{"compound": "[Cu(C6H5O)(H2O)5]+ (solvent: water)", "system": "octahedral, doublet, ligand bound by 1 phenolic O; ligand, in any protonation state: phenolate", "method": "ωB97M-V/SMD//B3LYP-D4 with no outer waters", "Wiberg bond order from Cu to the ligand's phenolic O": 0.33, "lowest Cu–H2O bond order (Wiberg)": 0.09, "highest WBI among the Cu–H2O bonds": 0.15}